{"formula": "single H atom trapped in an O vacancy in low-density amorphous InGaZnO4 (5.53 g cm⁻³)", "case": "mean over sites", "xc": "DD-PBE0 + transition-state theory with r2SCAN prefactors", "remark": "a learned potential made the glass; not checked against measurements", "log₁₀ Γ (Γ in s⁻¹), minimum-barrier H hop between metal sites, charge +1, T = 100 °C": -5.3, "log₁₀ Γ (Γ in s⁻¹), minimum-barrier H hop between metal sites, charge +1, T = 250 °C": 0.0, "log₁₀ Γ (Γ in s⁻¹), minimum-barrier H hop between metal sites, charge +1, T = 400 °C": 3.0}